DFT results

Sc3Ge2Cl in P-3m1, no. 164 | DFT-PBEsol | density of states within about 0.2 eV of the Fermi level 0.314 states/eV per atom
Li7Mg in P-6m2, no. 187 | DFT-PBE | density of states within about 0.2 eV of the Fermi level 0.489 states/eV per atom
Pb3ZnS2Te2 in P4/mmm, no. 123 | revTPSS | density of states within about 0.2 eV of the Fermi level 0.239 states/eV per atom
RuRhCo2 in R-3m, no. 166 | DFT-PBEsol | density of states within about 0.2 eV of the Fermi level 1.387 states/eV per atom | mean Fermi velocity 3.502 10⁵ m/s | spin polarisation near the Fermi level -14.85 % | largest spin moment on one atom 1.222 μB